Simulation summary

clean Ru(0001), band of the umbrella of CH3 bonded to three Ru (one mode per cell) at the reacting site after the step InMe3 → InMe2* + Me*, cell covering 1.0 square nanometres / r2SCAN+rVV10 (remark: such values missed their lab check in r2SCAN+rVV10; the product may have lower forms) / harmonic vibrational frequency 1184 1/cm / harmonic wavenumber ν̃ of the deuterated analogue (D instead of H) 890 1/cm
zinc-blende GaAs, vacancy–boron defect pair (V_Ga–B_Ga), charge -2, spin 1/2, about Cs symmetry, nucleus: B with 4 As at 2.13 to 2.16 Å, part of the defect, 2.13 Å from the atom with the most spin / PBEsol on HSE06 geometries / isotropic hyperfine parameter a for ¹¹B -4.12 MHz / A_dip(¹¹B) (A∥ = A_iso + 2A_dip) 0.96 MHz / nuclear quadrupole coupling constant of ¹¹B 0.20 MHz / spin density integrated over the atom's Voronoi cell 0.015 electrons
gaseous La(SiMe3)Cl2, name: dichloro(trimethylsilyl)lanthanum / binary-encounter-Bethe (BEB) theory on Hartree-Fock orbitals with an ωB97M-V threshold (remark: not checked against measurements) / electron collisional ionisation rate coefficient in a Maxwellian plasma with kT_e = 2 eV 1.1e-15 m³/s / electron collisional ionisation rate coefficient in a Maxwellian plasma with kT_e = 3 eV 6.7e-15 m³/s / electron collisional ionisation rate coefficient in a Maxwellian plasma with kT_e = 5 eV 3.8e-14 m³/s / electron collisional ionisation rate coefficient in a Maxwellian plasma with kT_e = 10 eV 1.8e-13 m³/s
amorphous InGaO_x (In/Ga = 3/1), O atom (bonded to 2 In and 1 Ga at 1.88 to 2.14 Å), no defects, quench #6 / HSE06 on r2SCAN geometries (remark: such values missed their lab check; a learned potential made the glass) / C_Q (e²qQ/h) of ¹⁷O 4.91 MHz
clean Pd(111), N atom (in C6H18N3Si; bonded to 2 C and Si) of reacted SiH(NMe2)3 (split into C6H18N3Si (on Pd) and H (on Pd)), coverage 0.95 × 10¹⁴ cm⁻² / r2SCAN on r2SCAN+rVV10 geometries (remark: other products may be lower) / N Bader charge (ground state) -1.54 e / QTAIM charge of N in the presence of the core hole, including the hole's charge -1.32 e / extra electrons in the adsorbate's Bader volumes with the core hole relative to the ground state (overestimate of charge transfer) 0.68
amorphous mixed oxide of indium, gallium and zinc in the atomic proportions 1:3:6, O atom (bonded to 1 Ga and 3 Zn; 3.49 Å from the defect) at interstitial H (charge -1; as a hydroxyl; nearest metals Ga at 2.5 Å, Zn at 2.5 Å, In at 3.0 Å, In at 3.0 Å and Ga at 3.0 Å) / r2SCAN (remark: not checked against measurements; a learned potential made the glass; it may ionize in a larger cell; metals trap two of the electrons, and in HSE06 such forms are almost never as stable as charge +1; without the cell's charged background, about 0.2 eV higher per unit of positive charge; with the core hole its sign may differ) / O 1s binding energy shift without final-state effects, relative to the O average in the defect-free film 0.35 eV / defect-induced initial-state shift in the O 1s binding energy of the same atom -0.11 eV
SiO₂(101̄0) α-quartz surface bearing 7.6 vicinal silanols/nm², reaction O-H* + WF6 → O-WF5* + HF (first ligand exchange), cell cross-section 1.31 nm² parallel to the surface / ωB97M-V//r2SCAN+rVV10 (remark: not checked against measurements) / energy of adsorption before reaction, with negative values for bound states -0.36 eV / energy of the separated products relative to the separated reactants 0.12 eV / E_rxn with the gaseous product still adsorbed, relative to the separated reactants 0.14 eV / energy needed to release the adsorbed product into the gas phase -0.03 eV
diamond-cubic Ge [Fd3̄m, No. 227], vacancy–carbon defect pair (V_Ge–C_Ge), lowest formation energy configuration for each q / HSE06 / charge-state -2 relaxation volume, Fermi level pinned to the valence band edge -32.0 Å3 / Ω_rel for q = -2 with E_F at the conduction-band minimum -48.3 Å3 / biaxial strain coefficient of the defect formation energy ((001) plane, tensile positive), lowest value over all orientations, charge state -2, Fermi energy at the valence-band edge 166 meV/% / maximum dE_f/dε over defect orientations for biaxial tensile strain in the (001) plane, q = -2, E_F at the VBM 234 meV/% / strain derivative of the defect formation energy for uniaxial stress along [110] (tensile strain positive), charge state -2, E_F at the VBM, minimum over defect orientations 46 meV/% / formation energy change per unit tensile strain under [110] uniaxial stress, highest value over orientations, q = -2, E_F at the valence band maximum 183 meV/%
monoclinic ZrO₂(1̄11) bearing 4.5 bridging OH per nm² (hydroxylated), reaction O-AlMe(OiPr)* + H2O → O-Al(OH)(OiPr)* + CH4 (co-reactant's ligand exchange; following O-H* + AlMe2(OiPr) → O-AlMe(OiPr)* + CH4; the grafted Al is bonded to two O of the surface), calculated in a cell of 1.33 square nanometers / r2SCAN+rVV10 / vacuum-referenced highest occupied level of the unreacted slab -6.43 eV / lowest unoccupied eigenvalue of the slab prior to the step (E_vac = 0) -2.05 eV / Δμ_⊥ per cell (TS minus unreacted surface, positive toward vacuum) 0.18 e Å
amorphous mixed oxide of indium, gallium and zinc in the atomic proportions 3:1:1, O atom (bonded to 3 In and 1 Ga at 1.95 to 2.24 Å), no defects, quench #6 / HSE06 on r2SCAN geometries (remark: such values missed their lab check; a learned potential made the glass) / C_Q (e²qQ/h) of ¹⁷O -1.80 MHz
MoCl₅ adsorbate on the (110) face of fluorinated rutile TiO₂, 5.2 terminal F/nm² and 5.2 bridging F/nm², molecularly adsorbed at 0.87 per nm² / r2SCAN+rVV10 (remark: not checked against measurements; the gap nearly closes, so it's sensitive to the cell and method; depends on the slab's thickness; the surface is metastable, as it has a lower form) / adsorption energy, defined as E(adsorbate/surface) − E(surface) − E(free adsorbate) -0.71 eV
TiO₂-terminated tetragonal SrTiO₃ (001), bare before modification, with 7.4 O/nm² substituted by 2 F each, simulation cell with a 1.21 nm² cross-section parallel to the surface / r2SCAN+rVV10 (remark: a rebuilt layer, which a real surface needn't reach; from a provisional projection; the slab may be too thin) / avg. F–Sr ICOHP, added F bonded to 1 Sr and 1 Ti -0.83 eV / mean ICOBI(F–Sr) bond order, added F bonded to 1 Sr and 1 Ti 0.08 / ⟨ICOHP⟩_F–Ti for added F bonded to 1 Sr and 1 Ti -4.40 eV / mean fluorine–titanium bond order ICOBI for newly added fluorine bonded to 1 strontium and 1 titanium 0.58